Computed values

compound & space group & functional & lattice thermal conductivity in its best direction at 300 K by the Boltzmann equation in r2SCAN [W/(m K)] \\
\hline
Mg2SnGeN4 & Pmn21 & r²SCAN & 59.01 \\
Mg$_2$HgCdSe$_4$ & I$\bar{4}$2m & r²SCAN & 2.53 \\